DFT results

HfCaN₂ (P4/nmm, no. 129) was studied in r2SCANh, where its strong-absorption onset (α = 10 μm⁻¹) equals 3.946 eV, its reflectance R at λ = 589 nm equals 18.23 %, its 589 nm refractive index equals 2.490, its extinction coefficient k at 589 nm equals 0.000, its 193 nm refractive index equals 2.301 and its extinction coefficient k at 193 nm equals 1.238.